Relaxed structures from a DFT study of Bi on As's site at the As core of the 90° Shockley partial in GaAs (F-43m)

They can include metastable forms and reference structures, such as a clean host or a free molecule. Learned potentials proposed many of the starting structures, and made any amorphous part.

The defect in the dipole's cell (As287BiGa288), relaxed in r2SCAN:
576
Lattice="19.6274 -19.6999 0.0151 21.968 19.6999 -0.0305 0 0 16.0337" pbc="T T T"
As 20.43 -16.825 0.01
Ga 22.722 -15.998 0.01
As 15.68 -13.528 0.011
As 22.623 -13.54 0.007
Ga 18.002 -12.709 0.012
As 10.981 -10.245 0.022
As 17.968 -10.249 0.008
Ga 20.288 -9.435 0.006
As 20.322 -6.976 0.006
As 27.199 -6.994 0.001
Ga 22.638 -6.154 0.002
Ga 29.499 -6.207 0.019
Ga 8.595 -6.113 0.017
As 36.253 -3.796 0.004
As 8.503 -3.658 0.016
As 22.737 -3.693 0.01
Ga 3.812 -2.864 0.014
Ga 18.188 -2.868 -0.002
Ga 25.046 -2.858 0.009
As 18.535 -0.424 -0.002
Ga 1.105 0.416 0.022
As 35.446 2.831 0.006
As 21.143 2.872 -0.006
Ga 16.642 3.747 -0.002
Ga 23.472 3.712 -0.008
Ga 37.758 3.715 -0.01
As 30.601 6.12 0.033
As 16.712 6.182 0.005
As 23.582 6.167 -0.004
Ga 19.004 6.99 -0.003
Ga 25.91 6.985 0.001
Ga 32.94 6.967 0.001
As 12.145 9.379 0.004
As 19.023 9.437 0.002
As 25.946 9.444 -0.002
Ga 14.433 10.199 0.028
Ga 21.319 10.266 -0.007
Ga 28.272 10.267 0.01
As 21.281 12.721 -0.009
As 28.246 12.73 -0.006
Ga 16.691 13.461 -0.006
Ga 23.583 13.547 -0.012
As 23.475 16.001 -0.021
Ga 18.867 16.801 -0.012
As 29.567 -3.744 0.053
As 3.446 -0.415 0.078
Ga 7.908 0.395 0.057
Ga 30.585 3.637 0.092
As 14.405 12.641 0.069
Ga 31.878 -3.004 0.222
Ga 13.889 0.612 0.267
As 32.433 -0.615 0.729
Ga 11.645 0.602 1.301
As 34.726 -0.613 1.745
As 12.239 -3.568 1.85
Ga 12.178 -6.048 1.942
Ga 24.324 0.433 1.932
As 10.971 2.923 1.895
Ga 8.705 7.005 1.944
As 16.982 -16.813 2.013
Ga 19.288 -15.983 2.016
As 19.171 -13.531 2.012
As 26.046 -13.509 1.987
Ga 14.472 -12.741 2.017
Ga 21.477 -12.714 2.009
As 14.466 -10.259 2.009
As 21.44 -10.259 2.006
As 28.307 -10.262 1.988
Ga 30.617 -9.517 2.002
Ga 9.817 -9.382 2.03
Ga 16.801 -9.432 2.014
Ga 23.742 -9.433 2.006
As 30.608 -7.087 2.007
As 16.839 -6.965 2.018
As 23.768 -6.98 2.005
As 9.828 -6.893 2.016
Ga 19.175 -6.152 2.011
Ga 26.072 -6.171 2.001
As 5.027 -3.667 2.026
As 19.293 -3.692 2.019
As 26.163 -3.713 1.997
Ga 35.111 -3.034 2.011
Ga 21.624 -2.855 2.008
Ga 28.469 -2.927 2.032
Ga 14.681 -2.811 1.975
As 28.789 -0.467 1.95
As 21.969 -0.408 1.984
Ga 17.501 0.41 2.029
Ga 39.274 0.434 1.974
As 4.237 2.872 1.999
As 17.718 2.867 2.002
As 24.635 2.88 1.987
Ga 34.154 3.579 2.01
Ga 20.019 3.699 2.001
Ga 27.004 3.688 2.001
Ga 6.493 3.751 1.96
Ga 13.216 3.805 1.971
As 34.101 6.079 1.996
As 13.276 6.222 2.007
As 20.129 6.154 2.001
As 27.085 6.154 2.002
Ga 15.577 6.979 2.011
Ga 22.434 6.991 2.001
Ga 29.434 6.956 2.043
As 15.584 9.415 2.027
As 22.472 9.448 2
As 29.462 9.441 2.015
Ga 17.873 10.237 2.009
Ga 24.785 10.279 1.999
As 17.834 12.685 2.009
As 24.761 12.738 1.995
Ga 20.118 13.524 1.998
Ga 27.08 13.574 2.001
As 20.016 15.978 1.991
Ga 22.293 16.819 1.984
As 21.959 19.275 1.987
Ga 32.891 -6.302 2.115
Ga 7.347 -2.791 2.063
As 15.212 -0.404 2.057
Ga 4.648 0.424 2.065
As 31.707 2.78 2.141
As 32.859 -3.869 2.243
As 7.031 -0.339 2.202
Ga 31.032 0.404 2.458
As 11.757 -0.365 3.632
Ga 11.192 -2.751 3.912
As 38.076 -0.428 3.915
Ga 27.642 0.416 3.901
Ga 35.693 0.418 3.882
Ga 9.859 3.795 3.923
As 9.847 6.227 3.94
As 20.44 -16.822 4.018
Ga 22.732 -15.995 4.021
As 15.676 -13.54 4.015
As 22.619 -13.544 4.014
Ga 18 -12.717 4.014
Ga 24.911 -12.724 4.007
As 10.981 -10.257 4.027
As 17.972 -10.259 4.013
As 24.866 -10.277 4.007
Ga 27.161 -9.481 3.996
Ga 13.304 -9.385 4.005
Ga 20.291 -9.441 4.01
As 20.326 -6.983 4.009
As 27.158 -7.046 4.004
As 13.322 -6.897 3.982
Ga 29.468 -6.34 4.011
Ga 22.638 -6.153 4.006
Ga 15.678 -6.11 4.02
Ga 8.674 -5.997 4.027
As 29.465 -3.924 3.997
As 36.241 -3.768 4.033
As 22.753 -3.697 4.001
As 15.769 -3.644 4.028
As 8.701 -3.491 4.031
Ga 3.79 -2.875 4.019
Ga 25.068 -2.874 3.995
Ga 18.146 -2.848 4.016
As 3.444 -0.421 4.018
As 25.344 -0.418 3.971
Ga 1.128 0.423 3.995
Ga 14.057 0.386 4.045
Ga 20.868 0.424 4.02
As 28.145 2.84 4.023
As 14.291 2.857 3.955
As 21.153 2.875 4.002
As 35.415 2.861 3.997
As 7.574 2.995 3.989
Ga 16.583 3.678 4.001
Ga 23.483 3.71 3.994
Ga 37.754 3.702 3.979
As 16.685 6.134 4.011
As 23.594 6.172 3.999
Ga 12.139 7.008 4.002
Ga 18.983 6.959 4.005
Ga 25.921 7.005 4
Ga 32.94 6.951 4.009
As 12.131 9.437 4.009
As 19.014 9.411 4.007
As 25.967 9.471 4
Ga 14.439 10.191 4.038
Ga 21.309 10.251 4.005
Ga 28.3 10.31 4.01
As 21.274 12.706 4.001
As 28.307 12.792 4
Ga 16.688 13.48 4.02
Ga 23.574 13.535 3.997
As 23.463 15.989 3.988
Ga 18.855 16.82 3.982
As 18.521 -0.406 4.073
Ga 30.567 3.62 4.134
As 30.595 6.106 4.074
As 14.422 12.622 4.079
Ga 31.671 -3.041 4.247
Ga 8.07 0.606 4.288
As 31.151 -0.635 4.774
Ga 10.309 0.594 5.325
As 28.845 -0.616 5.758
As 34.776 -0.478 5.929
Ga 39.251 0.422 5.929
As 10.942 2.916 5.904
As 16.959 -16.822 6.017
Ga 19.272 -15.995 6.02
As 19.161 -13.54 6.022
As 26.044 -13.506 6.024
Ga 14.508 -12.699 6.019
Ga 21.47 -12.724 6.019
As 21.431 -10.268 6.017
As 28.309 -10.265 6
As 14.484 -10.232 6.006
Ga 30.611 -9.491 6.028
Ga 9.818 -9.387 6.03
Ga 16.816 -9.423 6.014
Ga 23.733 -9.445 6.009
As 30.604 -7.059 6.041
As 16.852 -6.965 6.009
As 23.754 -6.994 6.011
As 9.828 -6.898 6.029
Ga 19.184 -6.152 6.011
Ga 26.057 -6.201 6.007
Ga 12.175 -6.05 6.008
As 26.123 -3.754 6.006
As 5.002 -3.697 6.016
As 19.302 -3.697 6.003
As 12.227 -3.565 6.005
Ga 28.424 -3.025 5.96
Ga 21.631 -2.861 5.997
Ga 35.082 -2.943 6.017
Ga 7.308 -2.81 6.014
As 21.983 -0.415 6.014
Ga 24.3 0.446 5.993
As 4.233 2.877 6.013
As 17.697 2.863 6.011
As 24.618 2.891 6.005
Ga 13.235 3.698 5.966
Ga 20.013 3.688 6.004
Ga 26.968 3.723 5.991
Ga 34.234 3.695 6.039
Ga 6.499 3.753 6.018
As 13.263 6.145 5.983
As 20.124 6.147 6.01
As 27.073 6.179 6.009
As 34.154 6.157 6.012
Ga 8.71 6.995 5.962
Ga 15.556 6.953 6.015
Ga 22.433 6.979 6.005
Ga 29.419 6.983 6.048
As 15.577 9.396 6.036
As 22.469 9.437 6.007
As 29.456 9.458 6.022
Ga 17.871 10.217 6.01
Ga 24.782 10.263 6.006
As 17.842 12.663 6.009
As 24.751 12.721 6
Ga 20.118 13.529 6.002
Ga 27.067 13.551 5.998
As 20.016 15.988 5.986
Ga 22.295 16.828 5.988
As 21.976 19.287 5.965
Ga 32.899 -6.292 6.093
Ga 14.638 -2.783 6.057
As 6.75 -0.402 6.093
Ga 4.47 0.414 6.055
Ga 17.325 0.418 6.071
As 32.87 -3.857 6.177
As 14.933 -0.335 6.197
As 31.907 2.829 6.153
Ga 32.549 0.446 6.462
As 10.198 -0.39 7.635
Ga 10.814 -2.775 7.913
As 25.5 -0.416 7.931
Ga 35.93 0.394 7.884
Ga 27.885 0.462 7.873
Ga 9.873 3.761 7.923
As 20.43 -16.825 8.027
Ga 22.722 -15.998 8.027
As 15.679 -13.529 8.027
As 22.622 -13.541 8.023
Ga 18.001 -12.709 8.027
Ga 24.905 -12.683 8.016
As 10.981 -10.246 8.038
As 17.968 -10.25 8.024
As 24.878 -10.239 8.015
Ga 13.315 -9.412 8.015
Ga 20.287 -9.436 8.021
Ga 27.183 -9.446 8.005
As 20.32 -6.977 8.021
As 27.198 -6.995 8.012
As 13.355 -6.941 7.99
Ga 22.636 -6.155 8.016
Ga 29.498 -6.205 8.036
Ga 8.596 -6.113 8.034
Ga 15.704 -6.14 8.017
As 36.25 -3.798 7.989
As 8.503 -3.658 8.034
As 15.83 -3.685 8.012
As 22.733 -3.694 8.003
As 29.564 -3.741 7.983
Ga 3.812 -2.864 8.031
Ga 18.188 -2.868 8.017
Ga 25.04 -2.859 7.985
As 18.535 -0.425 8.017
As 38.226 -0.435 7.966
Ga 1.105 0.416 8.039
Ga 20.854 0.422 7.999
As 35.444 2.83 8.021
As 7.629 2.874 7.998
As 21.143 2.872 8.012
As 28.179 2.892 7.969
As 14.362 2.993 8.006
Ga 16.642 3.747 8.016
Ga 23.472 3.712 8.009
Ga 37.756 3.713 8.005
As 30.601 6.117 8.047
As 9.842 6.194 7.958
As 16.712 6.183 8.021
As 23.582 6.167 8.014
Ga 12.145 6.952 7.983
Ga 19.004 6.99 8.015
Ga 25.909 6.985 8.019
Ga 32.939 6.966 8.017
As 12.146 9.378 7.984
As 19.023 9.437 8.02
As 25.946 9.444 8.016
Ga 14.432 10.199 8.04
Ga 21.319 10.266 8.011
Ga 28.272 10.267 8.028
As 21.281 12.721 8.008
As 28.246 12.73 8.011
Ga 16.69 13.46 8.005
Ga 23.583 13.547 8.005
As 23.475 16.001 7.995
Ga 18.865 16.801 7.991
As 3.446 -0.415 8.094
Ga 7.908 0.395 8.074
Ga 30.586 3.633 8.099
As 14.404 12.641 8.085
Ga 31.874 -3.011 8.237
Ga 13.889 0.612 8.285
As 32.431 -0.623 8.745
Ga 11.645 0.603 9.318
As 34.727 -0.618 9.761
As 12.241 -3.567 9.868
Ga 28.386 -2.838 9.873
As 28.775 -0.412 9.938
Ga 24.328 0.431 9.945
As 10.97 2.924 9.911
As 16.979 -16.815 10.029
Ga 19.285 -15.985 10.032
As 19.168 -13.533 10.028
As 26.043 -13.515 10.004
Ga 14.473 -12.74 10.033
Ga 21.475 -12.717 10.025
As 14.467 -10.259 10.026
As 21.437 -10.261 10.022
As 28.306 -10.272 10.003
Ga 30.63 -9.56 9.994
Ga 9.817 -9.383 10.047
Ga 16.802 -9.432 10.031
Ga 23.738 -9.436 10.021
As 30.627 -7.14 9.992
As 16.841 -6.964 10.035
As 23.768 -6.981 10.02
As 9.829 -6.893 10.033
Ga 19.177 -6.152 10.028
Ga 26.075 -6.173 10.01
Ga 12.179 -6.048 9.96
As 5.025 -3.668 10.043
As 19.303 -3.692 10.033
As 26.122 -3.707 9.981
Ga 35.138 -3.038 10.004
Ga 21.639 -2.857 10.017
Ga 14.684 -2.81 9.995
As 21.974 -0.409 10
Ga 17.502 0.41 10.047
Ga 39.271 0.432 9.989
As 4.235 2.868 10.015
As 17.718 2.867 10.02
As 24.638 2.878 10.002
Ga 34.155 3.58 10.026
Ga 6.491 3.746 9.976
Ga 20.02 3.698 10.02
Ga 27.008 3.681 10.013
Ga 13.214 3.809 9.985
As 27.087 6.149 10.017
As 34.101 6.08 10.012
As 13.273 6.227 10.016
As 20.128 6.154 10.019
Ga 8.703 6.997 9.959
Ga 15.574 6.979 10.026
Ga 22.435 6.99 10.019
As 15.581 9.416 10.042
As 22.471 9.448 10.018
As 29.463 9.438 10.031
Ga 17.87 10.239 10.025
Ga 24.785 10.277 10.018
As 17.832 12.687 10.024
As 24.76 12.736 10.013
Ga 20.116 13.524 10.013
Ga 27.079 13.573 10.018
As 20.008 15.978 10.001
Ga 22.286 16.817 9.998
As 21.956 19.273 10.002
Ga 32.894 -6.306 10.137
Ga 7.346 -2.791 10.081
As 15.213 -0.402 10.076
Ga 4.647 0.421 10.082
Ga 29.436 6.953 10.058
As 32.896 -3.869 10.243
As 7.03 -0.34 10.219
As 31.707 2.784 10.153
Ga 31.035 0.409 10.469
As 11.757 -0.364 11.648
Ga 11.192 -2.751 11.929
As 38.076 -0.429 11.932
Ga 27.645 0.416 11.926
Ga 35.693 0.416 11.901
Ga 9.858 3.793 11.94
As 20.434 -16.828 12.035
Ga 22.726 -16.004 12.038
As 22.608 -13.557 12.03
As 15.676 -13.541 12.032
Ga 18 -12.717 12.031
Ga 24.899 -12.745 12.023
As 10.982 -10.256 12.043
As 17.972 -10.259 12.03
As 24.841 -10.305 12.023
Ga 27.132 -9.526 12.013
Ga 13.306 -9.383 12.022
Ga 20.291 -9.441 12.027
As 27.119 -7.1 12.02
As 20.329 -6.983 12.026
As 13.324 -6.896 11.999
Ga 29.466 -6.577 12.027
Ga 22.642 -6.153 12.023
Ga 15.681 -6.108 12.037
Ga 8.674 -5.998 12.044
Bi 29.433 -3.97 11.989
As 36.241 -3.766 12.049
As 22.761 -3.697 12.018
As 15.777 -3.643 12.046
As 8.7 -3.491 12.048
Ga 3.785 -2.877 12.036
Ga 25.075 -2.866 12.012
Ga 18.158 -2.849 12.033
As 3.442 -0.423 12.034
As 25.348 -0.415 11.989
Ga 1.124 0.418 12.012
Ga 20.874 0.421 12.038
As 28.149 2.84 12.042
As 14.287 2.863 11.972
As 21.157 2.873 12.019
As 35.413 2.86 12.014
As 7.573 2.993 12.005
Ga 16.581 3.68 12.018
Ga 23.487 3.706 12.011
Ga 37.752 3.701 11.996
As 16.681 6.135 12.028
As 9.846 6.224 11.957
As 23.596 6.168 12.017
Ga 12.139 7.002 12.019
Ga 18.98 6.96 12.022
Ga 25.924 6.996 12.018
Ga 32.941 6.952 12.026
As 12.13 9.429 12.026
As 19.01 9.413 12.024
As 25.969 9.464 12.018
Ga 21.307 10.252 12.022
Ga 28.3 10.307 12.027
As 21.271 12.707 12.017
As 28.306 12.79 12.016
Ga 16.69 13.484 12.037
Ga 23.571 13.534 12.014
As 23.457 15.988 12.004
Ga 18.855 16.818 11.999
As 18.526 -0.406 12.091
Ga 14.056 0.391 12.063
As 30.596 6.107 12.091
Ga 14.437 10.186 12.055
As 14.426 12.617 12.097
Ga 30.571 3.621 12.152
Ga 31.809 -2.978 12.272
Ga 8.07 0.604 12.305
As 31.177 -0.607 12.794
Ga 10.309 0.594 13.342
As 28.858 -0.583 13.8
Ga 39.25 0.421 13.946
As 10.941 2.917 13.921
As 16.957 -16.823 14.034
Ga 19.27 -15.997 14.038
As 19.159 -13.541 14.039
As 26.041 -13.513 14.042
Ga 14.511 -12.695 14.036
Ga 21.468 -12.726 14.037
As 21.429 -10.269 14.035
As 28.307 -10.273 14.018
As 14.486 -10.229 14.023
Ga 9.818 -9.387 14.047
Ga 16.818 -9.421 14.032
Ga 23.73 -9.447 14.027
As 16.855 -6.963 14.026
As 23.756 -6.994 14.03
As 9.828 -6.898 14.045
Ga 19.188 -6.152 14.029
Ga 26.062 -6.2 14.032
Ga 12.176 -6.05 14.024
As 5 -3.698 14.032
As 19.314 -3.697 14.023
As 12.228 -3.564 14.021
Ga 21.649 -2.863 14.024
Ga 7.306 -2.811 14.03
As 34.779 -0.478 13.95
As 21.99 -0.416 14.034
Ga 24.307 0.442 14.017
As 4.231 2.873 14.03
As 17.697 2.863 14.027
As 24.622 2.888 14.025
Ga 6.497 3.748 14.035
Ga 13.233 3.702 13.986
Ga 20.014 3.687 14.02
Ga 26.976 3.71 14.019
As 20.123 6.147 14.025
As 13.259 6.151 14.008
As 27.076 6.17 14.03
As 34.157 6.163 14.029
Ga 8.708 6.988 13.98
Ga 15.554 6.953 14.034
Ga 22.433 6.978 14.02
As 22.468 9.436 14.023
As 29.457 9.457 14.039
Ga 17.867 10.219 14.028
Ga 24.782 10.262 14.021
As 17.84 12.666 14.028
As 24.75 12.72 14.016
Ga 20.117 13.53 14.02
Ga 27.066 13.55 14.014
As 20.01 15.988 14.008
Ga 22.291 16.827 14.007
As 21.974 19.285 13.983
Ga 30.622 -9.531 14.068
As 30.62 -7.108 14.085
Ga 32.902 -6.293 14.106
As 26.091 -3.745 14.051
Ga 28.363 -2.953 14.136
Ga 35.112 -2.942 14.056
Ga 14.64 -2.782 14.072
As 6.749 -0.403 14.111
Ga 4.468 0.411 14.072
Ga 17.326 0.418 14.086
Ga 34.239 3.703 14.058
Ga 29.42 6.982 14.066
As 15.575 9.396 14.056
As 32.908 -3.855 14.218
As 14.933 -0.334 14.213
As 31.911 2.848 14.177
Ga 32.558 0.471 14.489
As 10.198 -0.39 15.652
Ga 10.814 -2.776 15.928
Ga 27.899 0.447 15.925
Ga 35.934 0.395 15.902
Ga 9.873 3.762 15.942
Ga 24.906 -12.683 16.033
As 24.878 -10.239 16.032
Ga 13.315 -9.412 16.031
Ga 27.183 -9.445 16.02
As 13.355 -6.94 16.007
Ga 15.704 -6.139 16.033
As 15.83 -3.685 16.026
As 25.507 -0.416 15.958
As 38.229 -0.435 15.985
Ga 20.854 0.423 16.016
As 7.629 2.874 16.016
As 28.182 2.882 16.008
As 14.362 2.993 16.023
As 9.842 6.195 15.979
Ga 12.145 6.953 16.017
